formula	space group	system	theory	remark	result	experimental value
Ni7Co2Fe3	Pmm2, no. 25	-	PBEsol	-	lattice constant a 3.479 angstrom; length of lattice vector b 3.491 angstrom; c lattice constant 10.46 angstrom	-
TiHf3Si2Ge2	Fmmm, no. 69	-	PBEsol	-	average volume per atom 17.0 A^3/atom	-
Au	-	(111) film, about 12 Å thick, with Fe for the outermost Au	AM05	-	mean density of states in a window of roughly ±0.2 eV centred on E_F 1.038 states/eV per atom; spin polarization ratio near the Fermi energy -69.26 %; maximum atom-resolved spin moment 3.054 μB	-
Co2PBr (11-20)	P-6m2, no. 187	film thickness 6.5 Å	PBE	-	average nearest-neighbour interatomic distance 2.217 angstrom; slab thickness between the outermost nuclei 6.340 angstrom; smallest interatomic separation 2.138 angstrom	-
CuCaP (11-20)	P6_3/mmc, no. 194	film thickness 6.0 Å	PBE	doubtful: it includes the strain energy of another functional's geometry	E_surf 1.16 J m-2	-
Pb5SSe4 (1 1 0)	I4/mmm, no. 139	film thickness 9.1 Å	PW91	-	ionisation energy 4.36 eV	-
BiNbTe4	Pmn21	-	PBEsol	-	formation energy -0.20 eV atom⁻¹	-
Pt3Se4Te2 (0 1 0)	C2/m, no. 12	film thickness 7.7 Å	PBE	-	mean density of states in a window of roughly ±0.2 eV centred on E_F 0.505 states/eV per atom	-
TiTa2C3	Immm, no. 71	neutral missing C atom (VC) (site 2 of 2), supercell of 30 atoms	r2SCAN	-	mean density of states in a window of roughly ±0.4 eV centred on E_F 0.290 states/eV per atom	-
titanium dioxide-II (0 0 1)	Pbcn, no. 60	film thickness 4.9 Å	PBEsol	-	E_surf 1.03 J m-2	TiO2 (rutile, P42/mnm): mean surface energy = 2.2 J/m² (surface enthalpy)
epsilon-InSe	P-6m2	sheet, 3 layers	LDA	-	average electron effective mass 0.13 m₀	-
MoWN2 (11-20)	P3m1, no. 156	film thickness 5.8 Å	LDA	doubtful	mean density of states in a window of roughly ±0.2 eV centred on E_F 0.266 states/eV per atom	-